Simulation summary

Task: estimate the PBEsol result for AlGaSrS4 (No. 125).
Answer: conduction-band effective mass 0.37 m_0

Q: What does r²SCAN+D3(BJ) give for SnTaSSe3 (No. 156) (+3% shear strain between [11-20] and [1-100])?
A: The softest optical mode frequency at q = 0 (negative if unstable) is 22.05 cm⁻¹.

Task: estimate the PBE0 result for CuAuF6 (No. 148) (remark: doubtful).
Answer: computed smallest direct gap 1.381 eV

Q: What does r²SCANh give for FeLa2LiO6 (No. 148) (remark: not the ground state)?
A: The atomic volume is 11.1 Å3/atom.

Q: What does PBEsol give for YInSSe (R3m)?
A: The conduction-band effective mass is 0.54 m_0.

Q: What does LDA give for PbPtS (No. 29)?
A: The average DOS within approximately ±0.4 eV of the Fermi level is 0.184 states/eV per atom.

Q: What does SevenNet-0 (machine-learned potential) give for AlCr2B (No. 194) (remark: doubtful: it relaxed to a cell whose proportions differ from the given one's by over 8%)?
A: The softest optical mode frequency at q = 0 (negative if unstable) is 75.08 cm⁻¹.

Q: What does r²SCAN give for Ba3GeN (No. 221)?
A: The atomic volume is 32.4 Å3/atom.

Task: estimate the PBEsol result for MoW2C2Si (No. 38).
Answer: bulk modulus B_0 293 GPa

Task: estimate the PBEsol result for PbSnO3 (R-3) (at 9 GPa).
Answer: ε(0) 16.0
As measured, PbSnO3 (phase not stated) at ambient pressure has a static permittivity of 12 (ceramic, 293 K, at 1 MHz, high dielectric loss).

Q: What does r²SCAN give for Sn8PdCu (No. 21)?
A: The atomic volume is 24.0 Å3/atom.

Q: What does PET-OMat-S+D3(BJ) (machine-learned potential) give for wurtzite ZnO (P63mc) (+4.5% shear strain between [0001] and [11-20])?
A: The energy difference ΔE with respect to the unstrained lattice is 2.978 meV atom⁻¹ and the shearing stress is 1.651 GPa.

Task: estimate the HSE12s+SOC result for La2Ru4ZnSn3 (P-4m2) (on the lattice of La2Ru4ZnGe3).
Answer: average DOS within approximately ±0.2 eV of the Fermi level 0.324 states/eV per atom

Q: What does HSE06 give for Sr2Au3Ge (R-3m) (-1.5% biaxial strain in the (0001) plane)?
A: The average DOS within approximately ±0.2 eV of the Fermi level is 0.408 states/eV per atom, the energy difference ΔE with respect to the unstrained lattice is 2.294 meV atom⁻¹ and the mean in-plane stress (negative in compression) is -0.977 GPa.

Task: estimate the PBEsol result for PdPtAgHf (No. 47).
Answer: softest optical mode frequency at q = 0 (negative if unstable) 82.01 cm⁻¹

Q: What does HSE06 give for strontium molybdate(VI) (No. 141)?
A: The computed smallest direct gap is 5.434 eV.